Simulation summary

- amorphous InGaZnO4 (cooled at 3 K/ps), O atom (bonded to 3 In and 1 Ga; 2.61 Å from the defect) at interstitial H (charge -1; as a hydroxyl; nearest metals In at 2.5 Å, Zn at 2.6 Å, In at 2.6 Å, Ga at 2.8 Å and Zn at 2.8 Å): r2SCAN meta-GGA (remark: not checked against measurements; a learned potential made the glass; it may ionize in a larger cell; metals trap two of the electrons, and in HSE06 such forms are almost never as stable as charge +1; without the cell's charged background, about 0.2 eV higher per unit of positive charge; with the core hole its sign may differ) O 1s BE shift (initial state only) vs. mean O BE of the defect-free film -0.32 eV, initial-state chemical shift of the O 1s XPS binding energy from the same atom's defect-free value -0.10 eV